Task: estimate the MACE-MPA-0 (machine-learned potential) result for Ge5Si3 in P-4m2.
Answer: formation energy 0.01 eV atom⁻¹

Q: What does r2SCAN+D3(BJ)-ATM give for Sn2ZrO4 in P42/mbc, No. 135?
A: The formation energy is -2.34 eV atom⁻¹.

Q: What does r²SCAN give for Hf4WCN4 in I4mm, No. 107?
A: The formation energy is -1.43 eV atom⁻¹.

Q: What does LAK give for SnSi4C3Ge2 in Imm2, No. 44 (remark: doubtful: it includes the strain energy of another functional's geometry)?
A: The formation energy is 0.33 eV atom⁻¹.